DFT results

* RhPb2 in I4/mcm: r2SCAN shear modulus μ 34 GPa, Young's modulus 90 GPa
* PrRhI in P-3m1: r2SCAN+D4 formation enthalpy -1.14 eV/atom